Computed values

Bi2AsSe [#166] by r²SCAN+rVV10 -> D_calc 8.75 g/cc, energy above the lowest-energy combination of other phases 97 meV per atom, E_coh 2.82 eV per atom, DOS(E_F) 0.48 per eV per atom
Pd2AsSe [P-6m2] by r²SCAN+rVV10 -> D_calc 8.58 g/cc, energy above the lowest-energy combination of other phases 72 meV per atom, E_coh 3.98 eV per atom, DOS(E_F) 0.60 per eV per atom